RPA, on RPBE's structures predicts that monoclinic Cu$_{2}$AgO$_{4}$(100) (C2/m) (sites: 1) (remark: relaxed again into space group Immm, with a volume 29% larger than its try's) has a ΔE_F* (RPA) of 2.80 eV.